formula, symmetry, system, measured, functional, "off-diagonal fraction κ_OD/κ_L at 300 K (phonon Boltzmann transport, MLFF) [%]", 4ph share of the total scattering rate of heat-carrying phonons at 300 K (phonon BTE with an ML potential) [%], phonon MFP at 50% of cumulative κ_L at 300 K from the Boltzmann transport equation with an MLIP [nm], phonon thermal conductivity along a at 300 K from the BTE with MLIP force constants [W/m-K], "κ_ph,b (300 K, MLIP + BTE) [W/m-K]", phonon thermal conductivity along the c axis at 300 K from the BTE with an ML potential [W/m-K]
Cs2BiSc5Te10, C2/m, temperature: 300, -, "Boltzmann equation in PET-MAD, on a structure that the potential relaxed and DFT didn't", 12.41, 9.4, 21.3, 0.48, 1.56, 0.85
Ba2MnWO6, "Fm-3m, #225", "temperature: 300, grain: 50", -, "Boltzmann equation in PET-OMat, on a structure that the potential relaxed and DFT didn't", 5.77, 15.5, 19.0, 4.31, 4.31, 4.31
rock-salt MgO, -, "temperature: 300, grain: 20", "thermal conductivity = 42 W/(m K) (ceramic, 293 K, commercial material), thermal conductivity = 40 W/(m K) (ceramic, 298 K, approximate typical value, dense, fine-grained)", "Boltzmann equation in PET-MAD, on a structure that the potential relaxed and DFT didn't", 0.00, 10.0, 33.7, 53.26, 53.26, 53.26
MgV2O6, "C2/m, #12", temperature: 300, -, "Boltzmann equation in PET-MAD, on a structure that the potential relaxed and DFT didn't", 12.76, 10.8, 4.8, 3.77, 6.19, 3.84
Ba2CaSb2, "P21/c, #14", temperature: 300, -, "Boltzmann equation in PET-MAD, on a structure that the potential relaxed and DFT didn't", 20.02, 11.4, 12.2, 0.72, 0.58, 0.70
Tl2Zn3O4, "C2/c, #15", temperature: 300, -, "Boltzmann equation in PET-MAD, on a structure that the potential relaxed and DFT didn't", 45.58, 18.2, 1.2, 0.71, 0.61, 0.95
La10O10Se9, "P-1, #2", temperature: 300, -, "Boltzmann equation in PET-MAD, on a structure that the potential relaxed and DFT didn't", 21.41, 5.5, 12.1, 2.12, 2.21, 1.27
Cs2BiSb, "P212121, #19", temperature: 300, -, "Boltzmann equation in PET-MAD, on a structure that the potential relaxed and DFT didn't", 30.81, 21.8, 5.5, 0.15, 0.29, 0.17